According to DD-RSH-CAM, Pb on Nb's site in ferroelectric LiNbO3 [R3c] (remark: spin-orbit coupling matters here, and is left out; this method missed its lab check) has an E(1+/1-) - E_VBM of 2.06 eV, an E_CBM - E(1+/1-) of 4.13 eV, an E(1-/3-) - E_VBM of 4.37 eV and an E_CBM - E(1-/3-) of 1.82 eV.
According to GGA-PBEsol, a random distribution of Nb on the Ru sublattice of hexagonal Ru [#194] (3.1 per 100 lattice sites) has an RMS atomic displacement from lattice sites of 0.03 angstrom and a maximum principal strain across cells, referenced to the volume-matched perfect crystal, with an uncertainty of up to 2 percentage points of 0.1 %.
According to HSE06 hybrid DFT, the silver interstitial in rhombohedral YOF (remark: a lower state may be missing; less sure for a partly filled d or f shell; the host's gap may be too narrow; this method missed its lab check) has an E(1+/1-) - E_VBM of 5.49 eV and an E_CBM - E(1+/1-) of 1.14 eV.
At the optB88-vdW//rev-vdW-DF2 level, the reaction Ni(CH2CHCH2)(Cp)* → Ni(cyclo[CCHCHCHCH])(CH2CHCH2)* + H* on Al/Ni-terminated NiAl(110) precovered with 4.3 C2H5 per nm² (0.94 nm² cell) (remark: the same calculation in rev-vdW-DF2 missed its lab check on clean surfaces' barriers; the layer rearranges into a higher form than its reference, and a lower one may exist) shows an activation energy (Ea) relative to the adsorbed reactant state of 1.31 eV, a transition-state level on the energy profile, with the gas-phase reactant as zero of 0.87 eV and a TS energy shift, covered minus clean surface, gas-referenced of 0.67 eV.
At the HISS + one-dimensional multiphonon theory with HSE06 coupling level, La on Ca's site in CaF2 [Fm-3m] (net spin 1 μB at charge 0 and 0 μB at charge -1, in a metastable form at charge 0) (remark: a lower electronic state was found; near or past the s-wave limit, so it only shows fast capture; such values missed their lab check badly, and real capture can be far faster) shows an electron trapping cross-section at room temperature, direct multiphonon mechanism, trap charge 0 before capture of 8.6e-14 cm².
According to TASK on r²SCAN+rVV10 geometries, a zero-bias junction of FE HfO2(001) (Pca2_1) with Ti-terminated TiN(111) on both sides (8 cation planes thick, rock-salt TiN strained to fit the film, abrupt single-domain model, polarization counted from cubic fluorite, with 1/2 O removed and 1/2 N added for each outermost cation at its top interface, at the bottom electrode) (remark: the same calculation in r2SCAN+rVV10 missed its lab check; a band edge is near the Fermi level in r2SCAN+rVV10, so carriers may spill into the film; electrons in the film probably pin an interface's barrier; includes any change in the interface's bonding) has an electron barrier change ΔΦn upon polarization switching (away from the electrode minus toward it) of -0.27 eV.
At the HSE06 hybrid DFT level, substitutional beryllium on the carbon site in 4H-SiC [#186] (4H polytype, charge -1, spin 1/2, on the quasi-cubic site of C, about Cs symmetry, nucleus: C with 4 Si at 1.88 to 1.92 Å, 3.08 Å from the atom with the most spin, mean of 2 alike) shows an isotropic HFCC for ¹³C of 27.6 MHz, an anisotropic ¹³C HFC A_aniso (A∥ = A_iso + 2A_aniso) of 8.46 MHz, a site spin magnetisation (Voronoi-cell integration) of 0.080 electrons, a s-projected spin magnetization within the atom's PAW sphere of 0.005 electrons and a local p-channel spin population (PAW-sphere projection) of 0.045 electrons.
At the harmonic transition-state theory on optB88-vdW//rev-vdW-DF2 level, the surface step ZrI2* + H* → ZrI* + HI* on the Al-terminated (110) surface of D0_23 ZrAl3 (remark: the same calculation in rev-vdW-DF2 missed its lab check on barriers; the path's real top is probably higher; only an estimate, as no saddle converged) shows a log10 of the forward rate constant in site⁻¹ s⁻¹ at 200 °C and unit coverages of -7.4, a log10 of the forward rate constant in site⁻¹ s⁻¹ at 300 °C and unit coverages of -3.7, a log10 of the forward rate constant in site⁻¹ s⁻¹ at 400 °C and unit coverages of -1.0 and a common logarithm of the rate constant of the back reaction in s⁻¹ per site, at 300 °C and unit coverages of 13.1.
According to r²SCAN ΔSCF on HSE06 geometries, a Si atom (bonded to 4 O at 1.61 to 1.66 Å; 3.1 Å from the defect's centre; 2.0 Å into the amorphous SiO2 from the interface) at a Si dangling bond (backed by three C) (charge -1; 0.2 Å into the 4H-SiC from the interface) in a stack of SiO2 on 4H-SiC(1-100) (remark: atoms' shifts narrowly missed their lab check; one small model of the interface; the frozen core made Si's shifts 12% too large in test molecules) has a Si 2p core-level shift (CLS) referenced to the same atom in the defect-free cell of -0.82 eV.
At the ωB97X-D3(BJ) level, O + Hf(CH3O)4 → OH + Hf(CH3O)3(HCHO) (abstraction, gas phase) shows an entropy of activation at 298 K and 1 bar relative to the separated reactants on the triplet path of -108.6 J/(mol K) and a vibrational zero-point energy of the triplet transition state relative to that of the isolated reactants of -4.7 kJ mol⁻¹.
At the HSE06 on r²SCAN geometries level, a Zn atom (bonded to 4 O; to 5 O without the defect; 2.33 Å from the defect) at an O vacancy (charge 0; the missing O was bonded to 2 In and 2 Zn; nearest metals In at 1.9 Å, In at 1.9 Å, Zn at 2.2 Å, Zn at 2.3 Å and Ga at 3.4 Å) in a-InGaZnO4 model prepared by cooling at 3 K/ps (remark: such values missed their lab check; a learned potential made the glass) shows an electric quadrupole interaction constant C_Q(⁶⁷Zn) of 31.3 MHz.
At the PBEsol ΔSCF on r²SCAN+rVV10 geometries level, a Si atom (bonded to 4 O, and to O of the surface) of intact adsorbed Si(OEt)4 on bare, unpassivated (100) MgO (coverage 0.71 per nm²) (remark: not checked against measurements) shows a core-level Si 2p3/2 binding-energy shift (relative to Si bonded to 4 O in gaseous Si(OEt)4) of -0.45 eV.